First-principles data

* monoclinic (P21/c) HfO2 with P on 12.5% of the cation sites and compensating vacancies on 3.12% of the cation sites, stress-free, one quasi-random Hf27P4O64 cell: r2SCAN+rVV10 (remark: not checked against measurements) shortest lattice parameter of the pseudocubic cell 5.104 Å, intermediate pseudo-cubic cell parameter 5.121 Å, longest pseudocubic axis 5.301 Å